First-principles data

r²SCAN+rVV10 run on TbLuBr3 (Pbam) (remark: 4f moments left out) finished: magnetic moment = 0.00 μB per atom
DFT-r2SCAN run on MnTa₂Si₆ (Immm) finished: largest atomic moment = 1.88 μB, magnetisation = 0.00 T, size of the spin polarisation at Fermi level = 0.00 %, lead of parallel spins over the best other order = -21 meV per magnetic atom